Simulation summary

crystal	symmetry	system	functional	calculated energy band gap [eV]
orthorhombic MoRuNi2 intermetallic	Pmmm	fixed MoFeNi2 cell	DFT (PBEsol)	0.0